We ran PBEsol on Pt₃Ni₂ in P1̄, No. 2 (no spin) and found that its volume is 13 Å³/atom.
When Nb₄InGaC₂ in P6̄m2, No. 187 is calculated with v2-sregTM, the reflectance at 589 nm is 48.67 %, the refractive index at 589 nm is 3.922, the extinction coefficient at 589 nm is 2.517, the refractive index at 193 nm is 2.106 and the extinction coefficient at 193 nm is 2.672.
When TiAu₄ in Pnma, No. 62 (+1.5% biaxial strain in the (001) plane) is calculated with EAM (force field), the energy relative to the unstrained cell is 3.751 meV/atom and the mean in-plane stress, positive in tension is 2.324 GPa.
When C₁₀H₁₀Cl₆IN₂P in C2/m, No. 12 is calculated with rVV10, the formation energy is -0.3 eV/atom.
When Ru3CoNiAl5 in P4mm is calculated with PBEsol, the elastic constant C33 is 338.0 GPa, the elastic constant C44 is 125.2 GPa, the Poisson's ratio (Hill average) is 0.265, the longitudinal speed of sound in a polycrystal is 6.918 km/s, the transverse speed of sound in a polycrystal is 3.915 km/s and the elastic Debye temperature is 557.5 K.
When NbCo₆Ti₅ in Cmmm, No. 65 (at 8 GPa) is calculated with mBEEF, the magnetic moment is 0.6 μB/atom.
We ran M06-SX on CrSi in P2₁/c, No. 14 (-3% uniaxial strain along [100]) and found that its density of states within about 0.2 eV of the Fermi level is 0.142 states/eV per atom.
We ran rev-vdW-DF2 on Zr₂SnSe₆ in P3̄1m, No. 162 and found that its elastic constant C44 is 9.46 GPa and its Poisson's ratio (Hill average) is 0.270.
When MoCu3Se4 in P-43m is calculated with PET-OMat-S (machine-learned potential), the volume is 22 Å³/atom.
When Zr₃Pt₃Ge₂Si in P6̄2m, No. 189 is calculated with optB88-vdW (remark: doubtful: it includes the strain energy of another functional's geometry), the formation energy is -0.9 eV/atom.
We ran PET-OMat-S (machine-learned potential) on BeHgCuTe₃ in Imm2, No. 44 and found that its volume is 28 Å³/atom.
We ran r²SCAN on CoIr₂Ge₄ in C2/m, No. 12 and found that its lattice constant a is 12.41 Å, its lattice constant b is 3.007 Å, its lattice constant c is 6.290 Å, its density is 11.46 g/cm³, its mean distance to the nearest neighbour is 2.431 Å and its β of the conventional cell is 115.0 °.
When Pt₄Ni₃Sn in I4/mmm, No. 139 (spins ferromagnetic) is calculated with PBEsol, the elastic constant C12 is 186.3 GPa, the elastic constant C13 is 200.8 GPa, the elastic constant C33 is 288.2 GPa, the elastic constant C44 is 95.89 GPa, the Poisson's ratio (Hill average) is 0.351 and the longitudinal speed of sound in a polycrystal is 4.576 km/s.
When Mg₅FeNi₂O₈ in P4/mmm, No. 123 is calculated with PBEsol (remark: not the ground state), the magnetic moment is 0.5 μB/atom.
When In₂Se in Fmm2, No. 42 is calculated with PBEsol, the volume is 26 Å³/atom.
When VTi₂Si₃C₆ in P3m1, No. 156 is calculated with WC, the volume is 11 Å³/atom.